Relaxed structures from a DFT study of a Si vacancy near the interface of SiO2 on relaxed Si0.5Ge0.5(001)

They can include metastable forms and reference structures, such as a clean host or a free molecule. Learned potentials proposed many of the starting structures, and made any amorphous part.

A periodic cell (Ge47H4O72Si88, charge -1, net moment 1 μB), relaxed in r2SCAN:
211
Lattice="11.1006 0 0 0 11.1006 0 0.0499 0.6202 30.3851" pbc="T T T"
O 10.481 5.493 0.098
O 10.767 0.343 0.232
Ge 6.663 1.266 0.511
Ge 1.653 7.368 0.501
O 5.052 9.367 0.499
Si 4.721 4.823 0.732
Si 6.636 6.383 0.722
Si 9.798 10.218 0.765
Si 0.91 1.15 0.908
Si 9.589 4.423 0.944
Si 5.753 8.41 1.69
O 1.67 0.044 1.853
Si 2.845 5.782 1.867
Ge 0.003 8.562 1.919
Si 8.191 0.196 2.039
Ge 5.527 2.948 1.994
Ge 11.079 2.96 2.082
Si 8.215 5.68 2.31
Ge 3.944 1.454 3.16
Ge 4.19 7.271 3.201
Si 1.315 10.116 3.152
Si 1.492 4.387 3.305
Si 6.913 9.82 3.306
Ge 9.557 1.632 3.444
Ge 9.694 7.204 3.374
Si 6.892 4.242 3.526
Si 2.831 8.782 4.531
Ge 5.518 0.24 4.616
Ge 11.063 0.216 4.732
Si 2.881 3.018 4.665
Ge 0.049 5.757 4.689
Ge 5.482 5.77 4.721
Si 8.332 8.596 4.747
Si 8.297 3.01 4.899
Ge 1.469 7.277 5.977
Ge 1.442 1.657 6.056
Si 4.087 4.417 6.125
Si 9.732 4.411 6.135
Ge 6.969 7.15 6.095
Si 9.683 9.949 6.138
Si 4.164 9.995 6.061
Ge 6.94 1.53 6.153
Si 2.771 0.208 7.457
Si 8.336 0.185 7.538
Ge 0.038 3.033 7.494
Ge 5.537 3.03 7.48
Si 8.331 5.747 7.495
Si 2.756 5.823 7.454
Ge 0.027 8.585 7.475
Ge 5.548 8.603 7.455
Ge 4.119 1.615 8.873
Ge 9.717 1.608 8.885
Si 1.418 4.429 8.861
Si 6.975 4.37 8.877
Ge 4.139 7.185 8.858
Ge 9.691 7.163 8.873
Si 1.436 9.947 8.878
Si 6.957 9.934 8.885
Si 2.777 3.053 10.246
Ge 5.543 5.743 10.241
Si 8.348 3.01 10.259
Ge 11.082 5.724 10.27
Si 2.786 8.573 10.269
Si 8.305 8.569 10.252
Ge 0.028 11.295 10.287
Ge 5.553 11.306 10.272
Si 4.137 4.388 11.644
Ge 1.423 7.12 11.646
Si 9.673 9.917 11.62
Ge 1.446 1.644 11.675
Ge 6.992 1.623 11.671
Si 9.684 4.35 11.672
Ge 6.95 7.149 11.654
Si 4.154 9.928 11.653
Ge 5.582 3.085 13.04
Si 8.296 5.705 13.021
Ge 11.052 8.516 12.976
Si 2.826 11.305 13.026
Si 8.352 11.274 13.037
Ge 11.118 3.038 13.101
Si 2.757 5.684 13.065
Ge 5.522 8.544 13.069
Si 1.372 9.908 14.265
Ge 4.242 1.619 14.415
Ge 9.693 7.035 14.402
Si 7.013 9.876 14.4
Ge 9.692 1.598 14.457
Si 6.924 4.47 14.502
Ge 4.059 7.118 14.461
Si 1.439 4.352 14.555
Si 2.599 8.535 15.731
Si 8.305 3.045 15.795
Si 8.36 8.485 15.762
Ge 0.052 11.228 15.771
Ge 5.696 11.269 15.796
Si 2.8 2.892 15.892
Ge 0.035 5.766 15.96
Ge 5.495 5.854 15.957
Ge 3.736 10.273 16.849
Si 1.986 0.857 16.954
Si 10.169 9.409 16.955
Si 0.816 7.762 17.121
Si 7.119 1.57 17.15
Si 4.207 4.269 17.244
Ge 9.807 4.165 17.312
Si 6.938 7.324 17.263
H 10.799 3.093 17.786
O 8.323 0.903 18.083
O 7.647 6.217 18.218
O 6.345 8.438 18.333
H 3.932 9.9 18.314
Si 5.474 2.633 18.396
O 3.291 5.057 18.41
O 9.748 9.812 18.504
O 1.802 0.729 18.617
O 4.31 1.536 18.784
O 1.028 7.64 18.779
Si 8.786 5.446 19.059
Si 8.861 10.97 19.201
Si 2.881 1.512 19.539
O 0.874 5.153 19.52
O 2.222 2.966 19.644
Si 2.357 4.546 19.633
O 9.824 6.564 19.64
O 6.096 3.107 19.82
Si 0.325 6.64 19.846
Si 6.522 9.046 19.823
O 7.545 10.295 19.872
O 9.807 0.63 20.292
O 8.066 4.751 20.345
O 5.074 9.537 20.391
Si 6.644 4.185 20.873
O 7.059 7.914 20.877
O 3.169 0.942 21.008
O 5.527 5.352 20.99
O 2.94 4.941 21.08
O 3.826 7.357 21.203
O 0.673 7.019 21.376
Si 4.141 5.833 21.649
Si 4.299 8.838 21.64
Si 10.396 11.331 21.753
O 9.945 9.795 21.958
O 0.899 11.367 21.985
O 3.032 9.702 22.124
Si 2.493 11.235 22.221
O 6.845 3.417 22.268
Si 6.851 7.882 22.488
O 5.423 8.608 22.811
O 9.721 1.18 22.858
Si 0.533 6.797 22.97
O 6.923 6.373 23.053
O 4.144 5.662 23.261
O 8.004 8.666 23.258
Si 9.551 9.042 23.324
O 11.058 5.354 23.404
O 2.973 0.72 23.647
O 10.574 7.844 23.558
O 1.951 6.997 23.707
Si 6.512 2.994 23.788
O 5.073 2.281 23.893
O 9.648 3.405 24.135
Si 9.192 1.883 24.207
O 7.578 1.874 24.259
Si 3.17 6.23 24.436
Si 10.101 4.854 24.612
Si 7.207 5.844 24.567
O 9.646 9.994 24.584
Si 3.972 1.427 24.71
O 6.599 4.345 24.692
O 8.803 5.803 24.8
O 3.955 7.309 25.329
O 2.67 5.022 25.378
O 9.773 1.219 25.564
O 3.111 2.466 25.586
O 6.547 6.904 25.599
O 4.661 11.462 25.723
Si 10.171 10.778 25.853
O 10.886 4.758 26.016
O 0.676 10.605 25.99
Si 5.218 7.516 26.316
Si 3.169 3.858 26.388
O 5.295 9.092 26.657
O 4.643 4.207 26.94
Si 4.519 10.473 27.008
O 9.479 10.162 27.175
O 2.936 10.224 27.274
Si 1.458 10.839 27.397
Si 10.691 4.88 27.617
O 1.399 1.315 27.673
O 2.287 3.73 27.72
O 5.02 6.698 27.694
O 9.184 5.411 27.898
Si 5.197 5.143 28.14
O 0.642 5.989 28.177
O 6.741 4.695 28.282
O 10.966 3.443 28.357
O 5.115 11.101 28.382
Si 1.314 2.697 28.486
Si 10.15 9.614 28.547
O 0.613 10.099 28.562
O 10.227 8.015 28.67
Si 8.011 5.366 29.014
Si 0.205 7.006 29.379
O 4.429 4.981 29.548
O 7.484 6.796 29.623
H 7.567 2.376 29.729
O 9.268 10.199 29.755
Si 5.901 10.982 29.831
O 1.788 2.381 30.008
O 8.575 4.432 30.221
H 2.705 9.02 30.374

A periodic cell (Ge47H4O72Si88, charge -2), relaxed in r2SCAN:
211
Lattice="11.1006 0 0 0 11.1006 0 0.0499 0.6202 30.3851" pbc="T T T"
H 2.631 8.424 0.002
O 10.493 5.465 0.108
O 10.785 0.354 0.239
Ge 6.48 1.16 0.497
Ge 1.649 7.377 0.524
O 5.088 9.338 0.459
Si 4.722 4.815 0.748
Si 6.624 6.386 0.723
Si 9.771 10.262 0.76
Si 0.907 1.177 0.936
Si 9.576 4.408 0.948
Si 5.763 8.444 1.635
O 1.652 0.08 1.904
Si 2.851 5.791 1.882
Ge 11.076 8.584 1.912
Si 8.143 0.247 1.999
Ge 5.57 2.938 1.965
Ge 11.058 2.965 2.119
Si 8.203 5.68 2.307
Ge 3.957 1.5 3.164
Ge 4.21 7.292 3.192
Si 1.288 10.123 3.168
Si 1.484 4.402 3.313
Si 6.915 9.84 3.282
Ge 9.679 7.213 3.369
Ge 9.533 1.619 3.451
Si 6.874 4.246 3.524
Si 2.827 8.787 4.526
Ge 5.511 0.247 4.599
Si 2.866 3.027 4.676
Ge 0.038 5.772 4.69
Ge 5.473 5.777 4.719
Si 8.315 8.608 4.739
Ge 11.045 0.223 4.751
Si 8.284 3.016 4.898
Ge 1.464 7.287 5.977
Ge 1.433 1.662 6.066
Si 4.079 4.427 6.128
Si 9.72 4.419 6.131
Ge 6.961 7.156 6.093
Si 4.158 10.007 6.054
Si 9.667 9.951 6.144
Ge 6.928 1.534 6.152
Si 2.768 0.216 7.459
Si 8.325 0.193 7.541
Ge 0.027 3.043 7.495
Ge 5.529 3.036 7.479
Si 2.748 5.832 7.455
Si 8.323 5.755 7.494
Ge 0.019 8.591 7.477
Ge 5.54 8.613 7.451
Ge 4.115 1.622 8.875
Ge 9.708 1.615 8.886
Si 1.411 4.436 8.862
Si 6.968 4.375 8.876
Ge 4.131 7.196 8.858
Ge 9.685 7.168 8.875
Si 6.947 9.941 8.887
Si 1.43 9.954 8.879
Si 2.771 3.059 10.246
Ge 5.536 5.751 10.239
Ge 5.548 0.211 10.277
Si 8.341 3.017 10.262
Ge 11.077 5.73 10.274
Si 2.78 8.582 10.273
Si 8.299 8.576 10.252
Ge 0.023 11.303 10.288
Si 4.132 4.394 11.644
Ge 1.419 7.125 11.649
Si 9.669 9.923 11.621
Ge 1.443 1.649 11.677
Ge 6.989 1.627 11.676
Si 9.68 4.354 11.674
Ge 6.946 7.153 11.653
Si 4.149 9.934 11.656
Ge 5.577 3.09 13.042
Si 8.293 5.71 13.021
Ge 11.047 8.522 12.978
Si 2.822 11.31 13.029
Si 8.349 11.277 13.041
Ge 11.114 3.041 13.102
Si 2.754 5.688 13.068
Ge 5.517 8.547 13.071
Si 1.369 9.912 14.268
Ge 4.24 1.622 14.419
Ge 9.688 7.038 14.405
Si 7.011 9.877 14.403
Ge 9.691 1.6 14.459
Si 6.922 4.474 14.502
Ge 4.058 7.12 14.464
Si 1.437 4.353 14.556
Si 2.597 8.538 15.732
Si 8.301 3.046 15.794
Si 8.357 8.487 15.768
Ge 0.051 11.232 15.777
Ge 5.696 11.27 15.8
Si 2.798 2.893 15.895
Ge 0.032 5.768 15.96
Ge 5.496 5.856 15.959
Ge 3.735 10.273 16.853
Si 1.987 0.858 16.96
Si 10.168 9.411 16.957
Si 0.814 7.763 17.119
Si 7.123 1.568 17.152
Si 4.212 4.266 17.241
Ge 9.804 4.164 17.31
Si 6.937 7.324 17.272
H 10.796 3.092 17.785
O 8.332 0.91 18.089
O 7.646 6.215 18.225
O 6.348 8.435 18.348
H 3.93 9.898 18.318
Si 5.476 2.628 18.395
O 3.299 5.061 18.404
O 9.749 9.814 18.508
O 1.804 0.73 18.625
O 4.315 1.531 18.792
O 1.029 7.639 18.778
Si 8.787 5.441 19.061
Si 8.866 10.974 19.205
Si 2.886 1.509 19.546
O 0.877 5.145 19.5
O 2.235 2.967 19.645
Si 2.363 4.548 19.625
O 9.827 6.558 19.638
O 6.103 3.106 19.816
Si 0.328 6.631 19.838
Si 6.526 9.052 19.835
O 7.545 10.304 19.873
O 9.812 0.63 20.299
O 8.07 4.747 20.349
O 5.078 9.544 20.401
Si 6.646 4.181 20.875
O 7.07 7.931 20.894
O 3.168 0.943 21.017
O 5.53 5.349 20.982
O 2.94 4.956 21.069
O 3.842 7.361 21.215
O 0.686 6.995 21.367
Si 4.147 5.833 21.649
Si 4.306 8.845 21.654
Si 10.398 11.326 21.762
O 9.955 9.784 21.953
O 0.901 11.371 21.994
O 3.032 9.704 22.127
Si 2.496 11.238 22.235
O 6.839 3.41 22.268
Si 6.861 7.9 22.508
O 5.432 8.627 22.823
O 9.71 1.169 22.863
Si 0.534 6.763 22.96
O 6.924 6.385 23.054
O 4.148 5.64 23.254
O 8.013 8.687 23.279
Si 9.571 9.032 23.325
O 11.054 5.321 23.388
O 10.562 7.804 23.529
O 2.978 0.72 23.656
O 1.949 6.963 23.698
Si 6.503 2.988 23.79
O 5.06 2.288 23.895
Si 9.184 1.868 24.219
O 9.648 3.388 24.155
O 7.57 1.866 24.255
Si 3.168 6.198 24.434
Si 10.1 4.844 24.613
Si 7.205 5.841 24.567
O 9.736 9.977 24.578
Si 3.982 1.413 24.732
O 6.599 4.342 24.685
O 8.803 5.796 24.782
O 3.953 7.274 25.321
O 2.665 4.982 25.36
O 9.761 1.196 25.569
O 3.112 2.438 25.615
O 6.545 6.893 25.599
O 4.695 11.453 25.716
Si 10.211 10.77 25.866
O 10.886 4.785 26.013
O 0.714 10.647 26.021
Si 5.212 7.509 26.313
Si 3.164 3.841 26.401
O 5.289 9.082 26.602
O 4.635 4.206 26.944
Si 4.574 10.48 27.037
O 9.505 10.128 27.164
O 2.97 10.256 27.282
Si 1.493 10.857 27.443
Si 10.682 4.906 27.618
O 1.386 1.327 27.739
O 2.273 3.744 27.725
O 5.01 6.694 27.689
O 9.172 5.427 27.89
Si 5.191 5.142 28.147
O 0.628 6.02 28.175
O 10.951 3.467 28.346
O 6.737 4.696 28.267
O 5.243 11.032 28.381
Si 1.3 2.727 28.517
Si 10.154 9.622 28.564
O 0.624 10.083 28.571
O 10.206 8.026 28.731
Si 8.003 5.356 29.015
Si 0.2 7.011 29.407
O 4.427 4.989 29.555
O 7.476 6.782 29.628
H 7.335 2.361 29.707
O 9.255 10.253 29.737
Si 4.65 11.353 29.989
O 1.743 2.487 30.053
O 8.58 4.416 30.21

A periodic cell (Ge47H4O72Si88, charge -2), relaxed in r2SCAN:
211
Lattice="11.1006 0 0 0 11.1006 0 0.0499 0.6202 30.3851" pbc="T T T"
O 10.454 5.503 0.106
O 10.776 0.334 0.245
Ge 6.55 1.157 0.456
Ge 1.642 7.366 0.515
O 4.939 9.344 0.536
Si 6.634 6.406 0.716
Si 4.737 4.828 0.752
Si 9.792 10.22 0.781
Si 0.912 1.149 0.918
Si 9.575 4.422 0.958
Si 5.717 8.417 1.672
O 1.676 0.059 1.879
Si 2.848 5.781 1.87
Ge 11.103 8.574 1.937
Si 8.146 0.204 1.997
Ge 5.596 2.956 1.959
Ge 11.073 2.961 2.089
Si 8.204 5.696 2.313
Ge 3.972 1.506 3.142
Ge 4.185 7.275 3.208
Si 1.314 10.123 3.166
Si 1.49 4.391 3.308
Si 6.906 9.818 3.288
Ge 9.526 1.62 3.421
Ge 9.689 7.212 3.38
Si 6.871 4.272 3.534
Si 2.83 8.788 4.538
Ge 5.51 0.244 4.592
Ge 11.046 0.23 4.729
Si 2.883 3.027 4.666
Ge 0.043 5.762 4.69
Ge 5.475 5.788 4.736
Si 8.319 8.605 4.745
Si 8.287 3.023 4.883
Ge 1.462 7.284 5.98
Ge 6.931 1.537 6.138
Ge 1.436 1.666 6.052
Si 4.079 4.43 6.131
Si 9.722 4.415 6.13
Ge 6.961 7.165 6.106
Si 4.163 10.01 6.059
Si 9.673 9.957 6.136
Si 2.765 0.217 7.455
Si 8.327 0.198 7.533
Ge 0.033 3.043 7.492
Ge 5.533 3.038 7.475
Si 2.749 5.834 7.459
Si 8.324 5.754 7.494
Ge 0.019 8.594 7.474
Ge 5.545 8.623 7.46
Ge 4.114 1.625 8.871
Ge 9.711 1.618 8.883
Si 1.411 4.438 8.864
Si 6.97 4.376 8.876
Ge 4.133 7.2 8.859
Ge 9.684 7.17 8.873
Si 6.952 9.949 8.889
Si 1.431 9.955 8.878
Si 2.773 3.061 10.247
Ge 5.537 5.752 10.238
Ge 5.547 0.218 10.276
Si 8.343 3.019 10.261
Ge 11.076 5.733 10.273
Si 2.781 8.584 10.273
Si 8.3 8.579 10.252
Ge 0.023 11.304 10.286
Si 4.133 4.397 11.645
Ge 1.419 7.127 11.648
Si 9.67 9.925 11.621
Ge 6.987 1.632 11.676
Ge 1.442 1.65 11.676
Si 9.679 4.358 11.675
Ge 6.946 7.155 11.654
Si 4.149 9.939 11.656
Ge 5.578 3.094 13.044
Si 8.291 5.712 13.025
Ge 11.049 8.524 12.978
Si 2.821 11.313 13.03
Si 8.348 11.281 13.039
Ge 11.114 3.044 13.102
Si 2.753 5.691 13.068
Ge 5.517 8.55 13.07
Si 1.368 9.914 14.269
Ge 4.239 1.627 14.42
Ge 9.69 7.041 14.405
Si 7.01 9.88 14.402
Ge 9.69 1.603 14.458
Si 6.919 4.475 14.509
Ge 4.055 7.125 14.463
Si 1.436 4.356 14.557
Si 2.595 8.541 15.736
Si 8.301 3.046 15.799
Si 8.358 8.49 15.765
Ge 0.049 11.234 15.777
Ge 5.694 11.272 15.799
Si 2.796 2.898 15.897
Ge 0.033 5.771 15.963
Ge 5.488 5.86 15.962
Ge 3.733 10.278 16.855
Si 1.983 0.863 16.959
Si 10.167 9.412 16.959
Si 0.813 7.765 17.127
Si 7.117 1.568 17.154
Ge 9.804 4.169 17.313
Si 4.201 4.274 17.25
Si 6.935 7.327 17.263
H 10.796 3.099 17.794
O 8.315 0.906 18.101
O 7.644 6.218 18.218
O 6.347 8.441 18.337
H 3.929 9.908 18.321
Si 5.471 2.636 18.392
O 3.282 5.053 18.422
O 9.748 9.816 18.51
O 1.798 0.734 18.624
O 4.303 1.546 18.79
O 1.026 7.641 18.787
Si 8.785 5.45 19.058
Si 8.861 10.97 19.211
Si 2.877 1.512 19.548
O 0.866 5.156 19.536
Si 2.348 4.545 19.646
O 9.819 6.571 19.639
O 2.213 2.964 19.666
O 6.111 3.1 19.812
Si 6.527 9.038 19.831
Si 0.318 6.647 19.855
O 7.551 10.286 19.887
O 9.809 0.628 20.303
O 8.066 4.756 20.345
O 5.081 9.53 20.401
Si 6.646 4.18 20.869
O 7.062 7.897 20.874
O 3.175 0.932 21.011
O 5.518 5.336 20.978
O 2.929 4.945 21.091
O 3.836 7.349 21.218
O 0.654 7.034 21.385
Si 4.142 5.822 21.658
Si 4.313 8.829 21.655
Si 10.405 11.33 21.762
O 9.936 9.8 21.976
O 0.911 11.347 21.977
O 3.048 9.695 22.137
Si 2.504 11.227 22.229
O 6.849 3.411 22.261
Si 6.862 7.852 22.488
O 5.444 8.597 22.816
O 9.758 1.196 22.866
O 6.915 6.34 23.043
Si 0.539 6.81 22.983
O 4.156 5.635 23.266
O 8.031 8.606 23.256
Si 9.558 9.046 23.347
O 11.043 5.375 23.408
O 10.626 7.889 23.598
O 2.976 0.718 23.651
O 1.973 6.976 23.69
Si 6.516 2.978 23.779
O 5.078 2.267 23.874
O 9.643 3.415 24.136
O 7.587 1.856 24.233
Si 9.201 1.888 24.211
Si 3.177 6.205 24.441
Si 10.099 4.861 24.623
Si 7.204 5.826 24.566
O 9.585 10.018 24.593
Si 3.988 1.416 24.715
O 6.612 4.321 24.691
O 8.8 5.809 24.798
O 3.957 7.283 25.331
O 2.659 5 25.373
O 9.765 1.232 25.576
O 3.132 2.461 25.584
O 6.542 6.884 25.588
O 4.689 11.458 25.714
Si 10.15 10.786 25.863
O 10.887 4.762 26.02
O 0.655 10.612 25.955
Si 5.222 7.507 26.316
Si 3.174 3.849 26.396
O 5.309 9.084 26.607
O 4.64 4.225 26.942
Si 4.523 10.454 27.001
O 2.926 10.178 27.16
O 9.482 10.161 27.187
Si 1.47 10.814 27.354
Si 10.691 4.851 27.63
O 1.432 1.287 27.659
O 2.289 3.708 27.72
O 5.028 6.703 27.698
O 9.183 5.377 27.903
Si 5.198 5.147 28.156
O 0.647 5.942 28.209
O 10.967 3.397 28.332
O 6.739 4.689 28.279
O 5.046 11.036 28.398
Si 1.322 2.663 28.481
Si 10.177 9.59 28.543
O 0.641 10.069 28.523
O 10.252 7.987 28.623
Si 8.009 5.347 29.026
Si 0.204 6.99 29.388
O 4.428 4.993 29.559
O 7.49 6.783 29.622
H 7.554 2.328 29.763
O 9.334 10.155 29.772
Si 6.002 10.721 29.773
O 1.786 2.367 30.006
O 8.578 4.417 30.23
H 2.689 9.012 30.372

A periodic cell (Ge47H4O72Si88, charge +2), relaxed in HSE06:
211
Lattice="11.1006 0 0 0 11.1006 0 0.0499 0.6202 30.3851" pbc="T T T"
O 10.496 5.468 0.104
O 10.991 0.294 0.338
Ge 1.669 7.346 0.446
O 5.166 9.375 0.426
Ge 6.811 1.311 0.488
Si 4.687 4.895 0.667
Si 6.647 6.372 0.699
Si 9.915 10.222 0.729
Si 9.582 4.421 0.936
Si 1.045 1.216 1.006
Si 5.777 8.38 1.676
Ge 5.587 3.006 1.844
Si 2.836 5.799 1.865
Ge 0.078 8.571 1.889
Si 8.29 0.181 2.023
O 1.902 0.248 2.065
Ge 11.06 2.979 2.101
Si 8.224 5.702 2.295
Ge 4.168 7.296 3.188
Si 6.96 9.795 3.238
Si 1.343 10.155 3.173
Si 1.451 4.434 3.287
Ge 9.719 7.234 3.362
Ge 9.558 1.655 3.466
Si 6.895 4.278 3.547
Ge 4.354 1.851 3.551
Si 2.792 8.763 4.55
Ge 11.029 0.192 4.737
Ge 0.022 5.772 4.703
Ge 5.453 5.797 4.708
Si 8.336 8.588 4.741
Ge 5.553 11.175 4.67
Si 2.738 3.107 4.765
Si 8.274 3.013 4.903
Ge 1.43 7.277 6.002
Ge 1.387 1.612 6.099
Si 9.708 4.419 6.14
Ge 6.964 7.149 6.091
Si 4.099 9.942 6.109
Si 9.65 9.943 6.149
Ge 6.905 1.576 6.178
Si 4.098 4.46 6.161
Si 2.754 0.207 7.492
Si 8.293 0.169 7.539
Ge 5.494 3.041 7.522
Ge 11.102 3.039 7.508
Si 8.315 5.749 7.501
Si 2.715 5.829 7.476
Ge 5.535 8.579 7.474
Ge 11.093 8.587 7.495
Ge 4.091 1.611 8.91
Ge 9.678 1.607 8.885
Si 1.393 4.423 8.876
Si 6.964 4.381 8.89
Ge 4.119 7.172 8.877
Ge 9.667 7.159 8.892
Si 1.408 9.941 8.893
Si 6.928 9.928 8.899
Si 8.324 3.012 10.265
Si 2.747 3.054 10.264
Ge 5.526 5.74 10.259
Ge 11.064 5.722 10.283
Si 2.762 8.566 10.277
Si 8.281 8.567 10.261
Ge 5.537 11.302 10.293
Ge 11.098 11.296 10.291
Si 9.649 9.913 11.624
Ge 1.414 1.646 11.686
Ge 6.976 1.625 11.682
Si 9.664 4.346 11.674
Si 4.117 4.385 11.653
Ge 1.405 7.117 11.66
Ge 6.929 7.154 11.668
Si 4.131 9.919 11.657
Ge 5.565 3.087 13.044
Si 8.282 5.704 13.014
Ge 11.029 8.515 12.982
Si 2.803 11.297 13.021
Si 8.339 11.274 13.038
Ge 11.092 3.04 13.108
Si 2.745 5.682 13.071
Ge 5.496 8.545 13.082
Si 1.357 9.904 14.264
Ge 4.224 1.61 14.405
Ge 9.672 7.028 14.406
Si 7 9.881 14.398
Ge 9.673 1.594 14.462
Si 6.917 4.475 14.495
Ge 4.044 7.112 14.475
Si 1.422 4.355 14.551
Si 2.579 8.536 15.73
Si 8.295 3.055 15.786
Si 8.342 8.488 15.754
Ge 0.043 11.227 15.761
Ge 5.685 11.279 15.791
Si 2.783 2.887 15.865
Ge 11.12 5.764 15.956
Ge 5.502 5.852 15.953
Ge 3.726 10.273 16.837
Si 1.981 0.86 16.939
Si 10.155 9.409 16.94
Si 7.117 1.585 17.148
Si 0.797 7.761 17.122
Si 4.207 4.249 17.204
Ge 9.813 4.149 17.305
Si 6.941 7.327 17.278
H 10.81 3.065 17.738
O 8.337 0.92 18.045
O 7.69 6.215 18.182
O 3.31 5.066 18.347
H 3.929 9.887 18.298
Si 5.451 2.624 18.387
O 6.349 8.42 18.354
O 9.722 9.819 18.473
O 1.798 0.743 18.593
O 4.314 1.497 18.749
O 1.001 7.627 18.77
Si 8.791 5.426 19.055
Si 8.854 10.985 19.174
O 0.9 5.129 19.442
Si 2.889 1.508 19.515
O 2.276 2.977 19.593
Si 2.391 4.554 19.58
O 9.838 6.513 19.661
O 5.996 3.166 19.809
Si 0.339 6.593 19.833
Si 6.52 9.076 19.829
O 7.521 10.34 19.826
O 9.806 0.626 20.267
O 8.041 4.718 20.306
O 5.068 9.559 20.383
Si 6.614 4.201 20.861
O 7.09 7.999 20.914
O 3.153 0.956 20.991
O 2.979 4.968 21.013
O 5.557 5.408 21.049
O 3.826 7.397 21.216
O 0.734 6.897 21.367
Si 4.136 5.873 21.638
Si 4.298 8.878 21.643
Si 10.389 11.314 21.723
O 10.012 9.754 21.902
O 0.881 11.421 21.99
O 3.026 9.738 22.126
O 6.825 3.405 22.24
Si 2.474 11.263 22.206
Si 6.874 7.999 22.522
O 9.625 1.089 22.836
O 5.418 8.669 22.822
Si 0.501 6.707 22.949
O 7.006 6.493 23.084
O 4.072 5.695 23.249
O 7.987 8.861 23.289
Si 9.582 9.01 23.256
O 10.382 7.644 23.376
O 11.117 5.251 23.453
O 2.95 0.754 23.636
Si 6.483 3.024 23.762
O 1.862 7.024 23.771
O 5.038 2.332 23.906
O 9.677 3.319 24.133
Si 9.136 1.827 24.172
O 7.53 1.9 24.261
Si 3.123 6.262 24.433
O 9.984 9.842 24.544
O 6.57 4.392 24.637
Si 10.116 4.763 24.621
Si 7.243 5.863 24.554
Si 3.941 1.461 24.689
O 8.824 5.716 24.837
O 3.954 7.321 25.323
O 2.668 5.049 25.403
O 9.683 1.109 25.518
O 3.087 2.464 25.62
O 6.577 6.904 25.616
O 4.638 11.482 25.707
Si 10.255 10.738 25.805
O 10.869 4.639 26.053
O 0.757 10.753 26.057
Si 5.232 7.516 26.279
Si 3.161 3.872 26.382
O 5.308 9.096 26.649
O 4.645 4.2 26.939
Si 4.539 10.473 26.952
O 9.545 10.09 27.116
O 2.998 10.273 27.393
Si 1.507 10.879 27.472
Si 10.7 4.842 27.631
O 2.313 3.761 27.749
O 5.038 6.713 27.677
O 1.484 1.316 27.896
O 9.191 5.361 27.941
Si 5.188 5.161 28.103
O 0.606 6.018 28.147
O 6.714 4.677 28.331
O 5.252 11.108 28.338
O 11.023 3.467 28.475
Si 10.175 9.622 28.515
Si 1.387 2.752 28.583
O 0.647 10.05 28.571
O 10.174 8.039 28.773
Si 8.002 5.343 29.017
Si 0.173 6.996 29.363
H 7.439 2.393 29.546
O 4.401 5.03 29.52
O 7.496 6.786 29.628
O 9.319 10.337 29.699
Si 5.582 11.235 29.882
O 1.903 2.498 30.126
O 8.532 4.416 30.261
H 2.757 8.967 30.325
